{"compound": "BaTiO3-based perovskite alloy with 4 Bi on the Ba sublattice and 4 Sc on the Ti sublattice per 8 formula units", "system": "one quasi-random cell, stress-free, space group Cc, pseudocubic axes a ≤ b ≤ c", "method": "PBEsol", "remark": "the same calculation in PBEsol on the r2SCAN+rVV10 structure missed its lab check", "high-frequency dielectric constant along a": 5.78, "optical dielectric constant along the b axis": 5.78, "clamped-ion dielectric constant in the c direction": 5.37}
{"compound": "3C-silicon carbide", "system": "point defect Pt_{Si}, 3C polytype, charge -1, spin 3/2, about Td symmetry, nucleus: C with 4 Si at 1.88 to 1.89 Å, 5.66 Å from the atom with the most spin, mean of 4 alike", "method": "HSE06", "smallest-magnitude principal component of the carbon-13 HFC tensor [MHz]": 1.07, "¹³C hyperfine tensor eigenvalue with the second-largest absolute value [MHz]": 1.07, "largest-magnitude principal value of the ¹³C hyperfine tensor [MHz]": 1.27, "core polarisation term of the ¹³C isotropic HFCC [MHz]": 0.02}
{"compound": "reaction Hf(cyclo[CCHCHCHCH])(NH)* → Hf(NH)* + cyclo[CCHCHCHCH]* on Hf/N-terminated HfN(100)", "method": "harmonic transition-state theory on optB88-vdW//rev-vdW-DF2", "remark": "the same calculation in rev-vdW-DF2 missed its lab check on barriers; a much lower path may exist; DFT didn't follow the whole path; the saddle is mainly another motion than the bond's breaking", "log10 of the forward rate constant in s⁻¹ at 200 °C": -9.0, "log10 of the forward rate constant in s⁻¹ at 300 °C": -5.3, "log10 of the forward rate constant in s⁻¹ at 400 °C": -2.6, "log10 of the reverse rate coefficient in s⁻¹ per surface site at 300 °C, for unit coverages of the reacting species": 5.4}
{"compound": "gas-phase protolysis Ru(acac)2(CO)2 + HCOOH → Ru(HCOO)(acac)(CO)2 + Hacac", "system": "Hacac: acetylacetone (enol), acac: acetylacetonate", "method": "ωB97X-D3(BJ)", "ΔSr(T = 298 K, P = 1 bar) [J/(mol K)]": 21.2, "vibrational zero-point term in ΔrH [kJ/mol]": 0.5}
{"compound": "hafnium silicate", "space_group": "I41/amd, tetragonal", "system": "point defect Sn_{Hf}, charge +1, spin 1/2, about C1 symmetry, nucleus: O with 1 Si at 1.66 Å and 1 Hf at 2.12 Å, with the most spin", "method": "DD-PBE0 on HSE06 geometries", "isotropic hyperfine interaction with the oxygen-17 nucleus [MHz]": -58.0, "axial component of the ¹⁷O hyperfine tensor, (A∥ − A_iso)/2 [MHz]": -96.3, "eQV_zz/h at the ¹⁷O nucleus [MHz]": -10.3, "net unpaired spin inside the atomic Voronoi polyhedron [electrons]": 0.603}
{"compound": "gas-phase dissociative electron attachment e⁻ + Ni(OH)(dmap) → Ni(dmap)⁻ + OH", "system": "dmap: 1-dimethylamino-2-propoxo", "method": "r²SCAN-D4//ωB97X-D3(BJ)", "remark": "not checked against measurements; a ground state's spin is unsure", "thermochemical threshold Eth(0 K) [eV]": 3.84}
{"compound": "HfZrO4", "space_group": "Pc", "system": "Sc on Hf's site next to Sr on Hf's site, polar orthorhombic phase, Hf and Zr in alternate (001) planes, charge 0, spin 1/2, about C1 symmetry, nucleus: O with 2 Hf at 2.04 to 2.13 Å and 1 Zr at 2.16 Å, 4.56 Å from the atom with the most spin", "method": "HSE06", "remark": "a lower, rearranged state exists", "¹⁷O principal hyperfine coupling constant (smallest in magnitude) [MHz]": 0.09, "¹⁷O A-tensor eigenvalue of intermediate magnitude [MHz]": 0.17, "oxygen-17 hyperfine interaction tensor eigenvalue farthest from zero [MHz]": -7.90, "core spin-polarisation contribution to A_iso(¹⁷O) [MHz]": 2.17}
{"compound": "Nd-substituted polar orthorhombic HfO2 with Nd on 6.25% of cation sites and 1.56% of the O sites vacant to compensate it", "system": "clamped to the polar phase's (111) plane at 0% biaxial strain, in its own lowest orientation, one quasi-random Hf30Nd2O63 cell", "method": "PBEsol", "remark": "not checked against measurements", "shortest lattice parameter of the pseudocubic cell [Å]": 5.043, "length of the middle pseudocubic axis [Å]": 5.086, "longest edge of the pseudocubic cell [Å]": 5.249}
{"compound": "amorphous In-Ga oxide (In:Ga = 1:2)", "system": "H atom (neighbours Ga at 1.70 Å (which has 5 O), Ga at 1.76 Å (4 O); nearest O at 2.37 and 2.40 Å) at an O vacancy holding one H (charge 0; as H on metal; the missing O was bonded to 4 Ga; nearest metals Ga at 1.7 Å, Ga at 2.0 Å, Ga at 2.1 Å, Ga at 2.1 Å and Ga at 3.3 Å)", "method": "LAK on r²SCAN geometries", "remark": "a learned potential made the glass; this form is never the stable one in HSE06", "spin-up minus spin-down s-electron count in the atomic PAW sphere [electrons]": 0.002}
{"compound": "IrAl(110)/Pca2_1-ZrO2(001)/IrAl(110) heterostructure under short-circuit boundary conditions", "system": "8 cation planes thick, CsCl-type IrAl strained to fit the film, abrupt single-domain model, polarization counted from cubic fluorite", "method": "LDA on r²SCAN+rVV10 geometries", "remark": "not checked against measurements", "Ez in the film (+z along the out-of-plane polarization) [MV/cm]": 2.2}
{"compound": "Aurivillius-phase strontium bismuth tantalate", "space_group": "Cmc21, orthorhombic", "system": "point defect P_{Bi}, with the pure elements as reservoirs", "method": "rev-vdW-DF2 with HSE06 band edges", "remark": "not checked against measurements", "formation energy ΔEf with the Fermi level at the center of the bandgap [eV]": -1.59, "favored charge state for the Fermi level at the gap center [e]": 2}
{"compound": "Re adatom on free-standing O-doped 1H-WSe2 monolayer (one upper-face Se replaced by O)", "method": "r²SCAN+rVV10", "remark": "this method missed its lab check", "transition-state energy relative to the isolated atom, for passage through the sheet [eV]": -1.27, "energy change on moving one Re atom from the bulk to the transition state for crossing the sheet [eV]": 6.69, "energy of the penetration transition state referenced to the adatom on the pristine sheet [eV]": -0.45}